DFT results

gaseous RuH(N(SiH3)2)(chd)(CO)2, chd: 1,3-cyclohexadiene
functional: ωB97X-D3(BJ)
remark: a species has a lower, rearranged form
dipole moment: 3.13 D

α-quartz SiO2 (P3221), Mg on Si's site next to S on O's site, charge +2
functional: r2SCAN
q<sub>Bader</sub>(Si) for one atom 3.2 Å from the defect center: 3.20 e
average Bader charge of 2 O atoms 3.3 Å from the defect center: -1.60 e
q<sub>Bader</sub>(O) for one atom 3.7 Å from the defect center: -1.64 e
average Bader charge of 2 O atoms 3.8 Å from the defect center: -1.62 e
q<sub>Bader</sub>(O) for one atom 3.9 Å from the defect center: -1.60 e
q<sub>Bader</sub>(O) for one atom 4.1 Å from the defect center: -1.64 e

Gd-doped wurtzite Ga<sub>0.75</sub>Sc<sub>0.25</sub>N with Gd on 8.33% of cation sites, stress-free, one quasi-random Ga32Sc12Gd4N48 cell, single domain
functional: r2SCAN+rVV10
remark: not checked against measurements
piezoelectric coefficient e<sub>33</sub>: 1.87 C/m²
piezoelectric coefficient e<sub>31</sub>: -0.56 C/m²
piezoelectric coefficient e<sub>15</sub>: -0.30 C/m²
e31,f: -1.54 C/m²

gas-phase reaction In(NMe2) → InH + MeN=CH2
functional: ωB97M-V//PBE0-D3(BJ)
remark: not checked against measurements; the saddle lies below the separated products
ΔH^‡(298 K), single step: 133.1 kJ/mol
Δ‡G (one step, 298 K, 1 bar): 130 kJ/mol
Δ‡G (one step, 500 K, 1 bar): 128 kJ/mol
Δ‡G (one step, 700 K, 1 bar): 126 kJ/mol

O-deficient orthorhombic Pca2_1 ZrO<sub>2</sub> with uncompensated vacancies on 1.56% of the O sites, stress-free, Zr32O63 cell, uniform polarization reversal with the polar and spacer layers swapping roles
functional: LDA
remark: the same calculation in r2SCAN+rVV10 missed its lab check; real films switch at far lower fields
theoretical intrinsic coercivity from the steepest slope of the polarization-reversal path, forward: 10.9 MV/cm
intrinsic E<sub>c</sub> from the steepest slope of the path (backward): 9.1 MV/cm

splitting of CH<sub>2</sub>C(CH<sub>2</sub>)N* into CH<sub>2</sub>CN* + CH<sub>2</sub>* on the mixed nickel/silicon-terminated NiSi(111) surface
functional: r2SCAN+rVV10//rev-vdW-DF2
remark: the same calculation in rev-vdW-DF2 missed its lab check; the surface itself rearranges
E<sub>a</sub> from the adsorbed reactant: 2.10 eV

formation of SiH<sub>2</sub>(GeH<sub>3</sub>)(ONH<sub>2</sub>) and GeH<sub>4</sub> from NH<sub>2</sub>OH and SiH<sub>2</sub>(GeH<sub>3</sub>)<sub>2</sub> in aqueous solution, undissociated molecules at 1 mol/L in pure water, no explicit solvent
functional: PBE0-D3(BJ)/SMD//B3LYP-D4
remark: checked against only a few measurements
Δ<sub>r</sub>G(25 °C): -32.7 kJ/mol

gaseous MnI(CO)2, name: dicarbonyliodomanganese
functional: ωB97M-V//ωB97X-D3(BJ)
remark: spin-contaminated
anion relaxation energy (E<sub>relaxed</sub> − E<sub>neutral</sub> geometry): -0.43 eV

an isolated pair of neutral Ge and Sb atoms, lowest electronic state found, spin-unrestricted
functional: scalar-relativistic r2SCAN
remark: spin-contaminated, so the true ground state's may differ
number of spin-up minus spin-down electrons with the atoms 0.6 Å apart: 1

gaseous Y(EtCp), name: (ethylcyclopentadienyl)yttrium
functional: binary-encounter-Bethe (BEB) theory on Hartree-Fock orbitals with an ωB97M-V threshold
remark: not checked against measurements; Hartree-Fock's electronic state may differ from DFT's; a ground state's spin is unsure
total electron ionization cross section at 8 eV: 2.74 Å²
total electron ionization cross section at 10 eV: 4.57 Å²
total electron ionization cross section at 12 eV: 6.34 Å²
total electron ionization cross section at 15 eV: 8.50 Å²
total electron ionization cross section at 20 eV: 12.4 Å²
total electron ionization cross section at 30 eV: 17.6 Å²

breaking of the Si-N bond in a cluster model of SiCN, Si(NH<sub>2</sub>)<sub>3</sub>-N(CH<sub>3</sub>)<sub>2</sub>, on reaction with OH⁻ in the aqueous phase, 3 further explicit waters, etchant at 1 mol/L, associative path
functional: LC-ωPBE-D3(BJ)/SMD//B3LYP-D4
remark: this method missed its lab check
G(reactant complex) − G(separated reactants) at 25 °C: 36.6 kJ/mol
first transition-state free energy with respect to infinitely separated reactants (silicon–oxygen bond formation and hydrogen transfer, 25 °C): 71.8 kJ/mol
Gibbs free energy at 25 °C of adduct intermediate Int1 referenced to the infinitely separated reactants: 53.4 kJ/mol
Gibbs energy ΔG of the 2nd intermediate (addition complex) relative to the infinitely separated reactants at 25 °C: 18.8 kJ/mol
ΔG(separated reactants → Si-N cleavage TS3) at 25 °C: 25.2 kJ/mol
relative Gibbs energy of the post-reaction complex (25 °C, separated reactants as zero): -37.0 kJ/mol

Nb-terminated A15 Nb3Al(110) with a flat, clean surface, cut with its top layer 0.92 Å above the next (Al) layer, primitive surface cell
functional: r2SCAN + Boltzmann transport
remark: this method missed its lab check on pure metals
fraction of drift momentum lost in surface scattering, 1 - p (0 if specular): 0.566
one surface's contribution to (ρ − ρ<sub>0</sub>)d in a thick film, averaged over all current directions: 8.24 μΩ cm nm
Δρ·d per surface, thick-film limit, I ∥ [001]: 6.37 μΩ cm nm
Δρ·d per surface, thick-film limit, I ∥ [1-10]: 10.13 μΩ cm nm
complement of the specularity parameter, 1 - p, before structural relaxation (0 for specular scattering): 0.574
(ρ − ρ<sub>bulk</sub>)·d per surface of a thick film in the fully diffuse limit: 14.56 μΩ cm nm

amorphous InGaZnO_x (In/Ga/Zn molar ratio 1/1/4), O atom (bonded to 2 In and 2 Zn at 2.02 to 2.30 Å), defect-free, quenched sample 2
functional: r2SCAN
remark: such values missed their lab check; a learned potential made the glass; the sign means little, as η is near 1
¹⁷O quadrupole coupling C_Q (eQV_zz/h): 3.19 MHz
η (EFG): 0.97

HfSiO4 (I41/amd), Sn migration by the interstitial mechanism, path: the lowest for long-range travel along one line, charge +4
functional: r2SCAN
remark: a rival form or path lies close; not checked against measurements
activation energy for migration under hydrostatic strain, volume change -1.5%: 1.312 eV
activation energy for migration under hydrostatic strain, volume change +1.5%: 1.262 eV
migration barrier E<sub>m</sub> (ε<sub>biaxial</sub> = -2%, (001) plane): 1.657 eV
migration barrier E<sub>m</sub> (ε<sub>biaxial</sub> = +2%, (001) plane): 0.896 eV
migration energy at -1% strain under uniaxial stress along [100], most favorable orientation: 1.337 eV
migration energy at +1% strain under uniaxial stress along [100], most favorable orientation: 1.166 eV

the Σ41 (540)[001] symmetric tilt grain boundary in bcc Mo
functional: RPBE
remark: not checked against measurements
ideal work of separation: 4.26 J/m²

gas-phase dissociative ionization e⁻ + PEt3 → PEt2 + C2H5⁺ + 2 e⁻
functional: ωB97M-V//ωB97X-D3(BJ)
remark: not checked against measurements
thermochemical threshold at 0 K: 11.03 eV

amorphous InGaZnO_x (In/Ga/Zn molar ratio 1/3/6), O atom (bonded to 1 Ga and 2 Zn; 3.01 Å from the defect) at an O vacancy (charge +2; the missing O was bonded to 1 Ga and 2 Zn; nearest metals Ga at 1.8 Å, Zn at 2.6 Å, Zn at 3.0 Å, Zn at 3.3 Å and Zn at 3.5 Å)
functional: r2SCAN
remark: not checked against measurements; a learned potential made the glass; includes a lasting rearrangement of the glass; without the cell's charged background, about 0.2 eV higher per unit of positive charge; with the core hole its sign may differ
O 1s BE shift (initial state only) vs. mean O BE of the defect-free film: -0.26 eV
change in the atom's initial-state O 1s binding energy on introducing the defect: 0.00 eV

ZrO<sub>2</sub>:N in the monoclinic P21/c phase, N on 6.25% of the anion sublattice, compensating V_O on 3.12% of sites, stress-free, Zr32O58N4 cell
functional: r2SCAN+rVV10
remark: not checked against measurements
calculated band gap (counting any defect levels): 3.46 eV

tungsten at the Σ5 [001](310) symmetrical tilt grain boundary in fcc rhodium, 1.09 solute atoms per nm²
functional: PBEsol
remark: the same calculation in r2SCAN missed its lab check
most negative segregation energy among the sites, from the most stable site in bulk Rh (negative = attractive): -0.22 eV

substitutional N on the O site in amorphous Ga-Zn-O (Ga:Zn = 1:5), at an O site originally bonded to Ga at 1.80 Å, Ga at 1.82 Å, Zn at 1.96 Å
functional: DD-PBE0
remark: a learned potential made the glass; not checked against measurements, and a related check on crystals missed; a single hole may be bound too weakly; one site in one model; includes a lasting rearrangement of the glass
E<sub>c</sub> − ε(+/0): 2.20 eV
ε(+/0) − E<sub>v</sub>: 1.45 eV

MgO (Fm-3m), N on O's site, charge +1, 2 unpaired electrons, no free-carrier scattering, 1e20 defects/cm³
functional: HSE06 (partly with r2SCAN force constants) + T-matrix and Boltzmann transport
remark: the same calculation in r2SCAN missed its lab check on dopants that give free carriers; the defect's scattering is probably a little low; leaves out scattering by the defect's spin or reorientation
lattice thermal conductivity at 300 K with defect scattering from force-constant changes only: 41.7 W/(m K)

non-crystalline InGaZnO<sub>4</sub> formed by cooling at 270 kelvin per picosecond, O atom (bonded to 1 In and 2 Ga; 2.69 Å from the defect) at an O vacancy holding two H (charge +2; as one H on metal and a hydroxyl; the missing O was bonded to 1 In, 1 Ga and 2 Zn; nearest metals Ga at 1.8 Å, In at 2.1 Å, Zn at 2.4 Å, Zn at 2.5 Å and In at 3.5 Å)
functional: r2SCAN
remark: not checked against measurements; a learned potential made the glass; without the cell's charged background, about 0.2 eV higher per unit of positive charge; with the core hole its sign may differ
O 1s BE shift (initial state only) vs. mean O BE of the defect-free film: 0.60 eV
change in the atom's initial-state O 1s binding energy on introducing the defect: 0.19 eV

gaseous Co(NH2)2Cp(CO)
functional: ωB97X-D3(BJ)
dipole moment: 3.21 D

gas-phase reaction HfCl4 + cyclo[NHSiH2NHSiH2] → Hf(cyclo[NSiH2NHSiH2])Cl3 + HCl, second reactant: a molecular model of a silazane ring of two Si; surface modeled: silicon nitride
functional: transition-state theory with Eckart tunneling on PBE0-D3(BJ)//ωB97X-D3(BJ)
remark: not checked against measurements; a structure keeps a stray imaginary mode
log10 of the high-pressure-limit rate constant (cm³ molecule⁻¹ s⁻¹) at 100 °C: -20.0
log10 of the high-pressure-limit rate constant (cm³ molecule⁻¹ s⁻¹) at 200 °C: -18.8
log10 of the high-pressure-limit rate constant (cm³ molecule⁻¹ s⁻¹) at 300 °C: -18.1
log10 of the high-pressure-limit rate constant (cm³ molecule⁻¹ s⁻¹) at 400 °C: -17.5